r2SCAN+rVV10 gives GdYSe2S (Cmcm) a magnetic moment of 1.40 μ_B/atom. r2SCAN+rVV10 predicts that VN2Cl2 (Immm, no. 71) has a formation energy of -1.10 eV atom⁻¹. hybrid DFT (HSE06) predicts that the thallium vanadium selenide Tl3VSe4 (I-43m, no. 217) has a calculated smallest direct gap of 2.38 eV. r2SCAN+rVV10 predicts that LiH5TeO6 (P1, no. 1) has a V/N of 8.2 Å3/atom. DFT (r2SCAN) gives the thorium ruthenium osmium boride Th2Ru3Os2B4 (Fmmm, no. 69) a magnetic moment of 0.00 μ_B/atom. r2SCAN+U gives the lithium cobalt aluminum fluoride LiCoAlF6 (P312, no. 149) a formation energy of -3.22 eV atom⁻¹. DFT (r2SCAN) predicts that Cu3SbSe3 (R-3, no. 148) has a magnetic moment of 0.00 μ_B/atom. a study of an altermagnet's splitting in HSE06 (with r2SCAN's k-mesh correction) predicts that sodium manganese trifluoride (NaMnF3) (Imma, no. 74) has a HSE06 mean altermagnetic band splitting of 0.003 eV. DFT (r2SCAN) gives the palladium platinum sulfide PdPtS2 (Pmna, no. 53) a formation energy of -0.50 eV atom⁻¹. DFT (PBEsol) predicts that YbCO (C2/m) has an energy to promote an f electron to empty band states (Hubbard-I limit) of 6.9 eV. DFT (r2SCAN) gives the Ir-Au-Zn compound IrAu3Zn4 (Pmm2, no. 25) a magnetic moment of 0.00 μ_B/atom. r2SCAN+U predicts that the barium chromium fluoride BaCrF6 (C2/m, no. 12) has a mass per unit volume of 4.53 g/cm3 and an E_hull (compound itself excluded from the hull) of -89 meV per atom.